formula, symmetry, system, theory, result
Al₄AsP₂Sb, Amm2, +1.5% biaxial strain in the (001) plane, DFT-r2SCAN, strain energy Es 3.764 meV per atom; mean in-plane stress (negative in compression) 1.714 GPa
GaIn₂Se₂Te, P3m1, +0.8% uniaxial strain along [11-20], rVV10, strain energy Es 0.307 meV per atom; σ_uniaxial (tensile > 0) 0.393 GPa
Cu₂GeTe₄Zn, I4̄, +2% uniaxial strain along [100], DFT-PBEsol, strain energy Es 1.481 meV per atom; σ_uniaxial (tensile > 0) 0.921 GPa
CoSb2-type IrN₂, -, +0.75% uniaxial strain along [100], PET-OMat-S (machine-learned potential), strain energy Es 1.059 meV per atom; σ_uniaxial (tensile > 0) 4.823 GPa
InN₄Sc₃, P4/mmm, +1% uniaxial strain along [001], MACE-MPA-0 (machine-learned potential), strain energy Es 0.957 meV per atom; σ_uniaxial (tensile > 0) 2.525 GPa
Al₈P₅Sb₃, Pm, +0.75% biaxial strain in the (010) plane, DFT-PBEsol, strain energy Es 1.151 meV per atom; mean in-plane stress (negative in compression) 1.051 GPa
rutile O₂Pb, -, -0.75% uniaxial strain along [100], SOGGA, strain energy Es 0.126 meV per atom; σ_uniaxial (tensile > 0) -0.351 GPa
ClCs₅F₄, C2/m, +3.38% shear strain between [100] and [010], DFT-PBEsol, strain energy Es 1.391 meV per atom; shear stress σs 0.454 GPa
zincblende SeZn, -, +1% biaxial strain in the (110) plane, TM, strain energy Es 1.365 meV per atom; mean in-plane stress (negative in compression) 1.267 GPa
Al₂NP, R3m, -2.4% biaxial strain in the (0001) plane, r²SCAN+D3(BJ), strain energy Es 14.90 meV per atom; mean in-plane stress (negative in compression) -6.492 GPa
diamond (C), -, -3% biaxial strain in the (110) plane, PET-OMat-S+D3(BJ) (machine-learned potential), strain energy Es 40.70 meV per atom; mean in-plane stress (negative in compression) -40.85 GPa
Ga₂In₃N₈Sc₃, P2/m, +2.4% biaxial strain in the (010) plane, DFT-r2SCAN, strain energy Es 16.30 meV per atom; mean in-plane stress (negative in compression) 9.184 GPa